[LDA] cristobalite-type BPO4 (space group I-4), neutral O vacancy, 30-atom cell, from the pure elements (remark: doubtful: it includes the strain energy of another functional's geometry): formation energy E_f = 5.0 eV